First-principles data

monoclinic HfO2 in P21/c, F on O's site next to interstitial F, charge -1, spin 1/2, on the O site with 3 Hf at a mean 2.08 Å, about C1 symmetry, nucleus: Hf with 7 O at 2.04 to 2.21 Å, 4.06 Å from the atom with the most spin / PBEsol on HSE06 geometries (remark: hardly checked against measurements for such a metal; the orbital term is left out, and may be large; the isotropic part lacks core polarization) / isotropic ¹⁷⁷Hf hyperfine coupling a 23.0 MHz / axial ¹⁷⁷Hf hyperfine coupling b (A∥ = a + 2b) -0.89 MHz